Formula & System & Method & Remark & Ce character of the CBM [%] & Exchange splitting of the conduction band minimum (minority minus majority spin) [eV] \\
\hline
Zn2SnO4 (P4122) doped with 1.5×10^21 cm^-3 Ce on Zn sites (6.25% substitution) & periodic array of neutral dopants, site beside 4 O, at the undoped r2SCAN lattice, site symmetry 2, no spin-orbit coupling & r2SCAN & not checked against measurements & 1.1 & 0.009 \\